DFT results

PdZn4 (Immm, #71), using the PdCu4 cell parameters / r2SCAN+SOC / density of states within about 0.2 eV of the Fermi energy: 0.257 states/eV per atom
Hf8NiCo3 (P4/mmm) / PBEsol+DMFT / largest long-lived d-shell local moment in the paramagnetic state: 0.609 μ_B / max. instantaneous d moment: 1.516 μ_B / quasiparticle mass enhancement 1/Z: 1.563
Sc3VRu4 (R-3m) / rSCAN / density of states within about 0.2 eV of the Fermi energy: 0.522 states/eV per atom
Ba2Mg4GaSn3 (P-4m2, #115), uniaxial strain ∥ [001]: +1% / PET-OMat-S (machine-learned potential) / E(ε) − E(0): 0.399 meV/atom / tension-positive uniaxial stress: 0.455 GPa